First-principles data

## formation of [VO(C<sub>6</sub>H<sub>5</sub>O<sub>7</sub>)(OH)(H<sub>2</sub>O)]⁻ and H<sub>2</sub>O from [VO<sub>2</sub>(OH)<sub>2</sub>]⁻ and C<sub>6</sub>H<sub>8</sub>O<sub>7</sub> in aqueous media, ligand, in any protonation state: citrate
r2SCAN-D4/SMD//B3LYP-D4 with no outer waters results
remark: not checked against measurements, and ωB97M-V/SMD's mean absolute error on binding constants is 9.3 log units
log10 of the equilibrium constant at 25 °C: 5.9

## reaction [Zr(C<sub>5</sub>H<sub>7</sub>O<sub>2</sub>)(OH)(H<sub>2</sub>O)<sub>4</sub>]²⁺ + C<sub>5</sub>H<sub>8</sub>O<sub>2</sub> ⇌ [Zr(C<sub>5</sub>H<sub>7</sub>O<sub>2</sub>)<sub>2</sub>(H<sub>2</sub>O)<sub>4</sub>]²⁺ + H<sub>2</sub>O in aqueous solution, ligand, in any protonation state: acetylacetonate
r2SCAN-D4/SMD//B3LYP-D4 with 12 explicit outer waters results
remark: not checked against measurements, and ωB97M-V/SMD's mean absolute error on binding constants is 2.5 log units
log10 of the equilibrium constant at 25 °C: 8.8